Simulation summary

MoO2(CH3)Cl* → MoO2Cl* + CH3* on Mo(110) | rev-vdW-DF2 (remark: the barrier may be too low, as DFT didn't follow the whole path) | d(Mo–C) at the transition state for the bond being cleaved 2.99 angstrom | ν‡ (magnitude of the imaginary frequency, fixed slab) 117 cm-1 | q_Bader(ads) at the TS -2.45 e | zero-point energy correction to the forward activation energy -0.06 eV